DFT results

PBEsol predicts that Na3HF2 (Immm) has an atomic volume of 13 A^3/atom.

r²SCAN+SOC predicts that LaZn5P (P4/mmm) has an atomic volume of 20 A^3/atom.